Calculated properties

Compound	Symmetry	System	Theory	Remark	Result
ferroelectric orthorhombic HfO2	-	Y substituting for Hf (Y_Hf), charge +1, spin 1, about C1 symmetry, nucleus: O with 3 Hf at 2.13 to 2.27 Å and 1 O at 2.33 Å, with the most spin	r2SCAN on HSE06 geometries	a lower, rearranged state exists; the defect's images may have set the spin's place; the electron may be partly the host's own	¹⁷O nuclear quadrupole coupling e²Qq/h -7.39 MHz; local spin population from Voronoi analysis 0.518 electrons
m-ZrO2	-	F–Ti defect pair (F_O–Ti_Zr), charge 0, spin 1/2, on the O site with 3 Zr at a mean 2.09 Å, about C1 symmetry, nucleus: O with 1 Ti at 2.08 Å and 3 Zr at 2.14 to 2.24 Å, 2.08 Å from the atom with the most spin	DD-PBE0 on HSE06 geometries	the sign means little, as η is near 1	¹⁷O nuclear quadrupole coupling e²Qq/h -0.80 MHz
corundum (Al2O3)	-	Y–Y defect pair (Y_Al–Y_Al), charge +1, spin 1/2, about C1 symmetry, nucleus: O with 2 Al at 1.87 to 1.95 Å and 2 Y at 2.13 to 2.24 Å, 2.23 Å from the atom with the most spin	r2SCAN on HSE06 geometries	-	¹⁷O nuclear quadrupole coupling e²Qq/h -4.24 MHz; local spin population from Voronoi analysis 0.281 electrons
ZrHfO4	Pc	La–vacancy defect pair (La_Hf–V_O), polar orthorhombic phase, Hf and Zr in alternate (001) planes, charge -2, spin 1/2, on the O site with 2 Hf and 1 Zr at a mean 2.11 Å, about C1 symmetry, nucleus: O with 2 Zr at 2.04 to 2.12 Å and 1 Hf at 2.07 Å, 6.22 Å from the atom with the most spin	r2SCAN on HSE06 geometries	-	¹⁷O nuclear quadrupole coupling e²Qq/h 1.18 MHz; local spin population from Voronoi analysis 0.043 electrons